Task: estimate the optB86b-vdW result for CoCu in P-6m2.
Answer: density of electronic states g(E) within roughly 0.2 eV on either side of the Fermi level 1.050 states/eV per atom, mean Fermi speed 3.024 10⁵ m/s, spin polarization near EF -66.94 % and largest atomic spin magnetic moment 1.519 μB

Q: What does LDA (VWN) give for a nanosheet of MoReS4 in Pmma (1 layer)?
A: The density of electronic states g(E) within roughly 0.2 eV on either side of the Fermi level is 0.509 states/eV per atom.

Task: estimate the DFT-LDA result for CoNiB in Ima2.
Answer: density of electronic states g(E) within roughly 0.2 eV on either side of the Fermi level 1.054 states/eV per atom, spin polarization near EF -15.75 % and largest atomic spin magnetic moment 0.157 μB

Task: estimate the RPBE result for a thin film exposing the (10-10) face of TiS (about 8 Å thick).
Answer: density of electronic states g(E) within roughly 0.2 eV on either side of the Fermi level 1.179 states/eV per atom

Task: estimate the DFT (PBE) result for TiNbRu4Al2 (10-10) in R-3m (6.2 Å film).
Answer: density of electronic states g(E) within roughly 0.2 eV on either side of the Fermi level 0.662 states/eV per atom

Task: estimate the DFT (PBE) result for CaGaN (100) in P4/nmm (8.8 Å film).
Answer: density of electronic states g(E) within roughly 0.2 eV on either side of the Fermi level 0.202 states/eV per atom

Task: estimate the DFT (PBEsol) result for a (10-10) film of AuZnGa (about 12 Å thick (on the ordered crystal's own axes), with Hg for the outermost Au).
Answer: density of electronic states g(E) within roughly 0.2 eV on either side of the Fermi level 0.354 states/eV per atom

Q: What does DFT (PBEsol) give for TiTa2Si6 (001) in C222 (19.7 Å film)?
A: The density of electronic states g(E) within roughly 0.2 eV on either side of the Fermi level is 0.487 states/eV per atom.